compound	symmetry	method	magnetic moment [μB/atom]
Ni5Si	Cmmm	r2SCAN+rVV10	0.31
Bi<sub>2</sub>InAu<sub>3</sub>	Cmcm, no. 63	r²SCAN	0.00
beta-Ga2Se3	Cc	HSEsol	0.00
half-Heusler LiMgSb	F-43m	r2SCAN+rVV10	0.00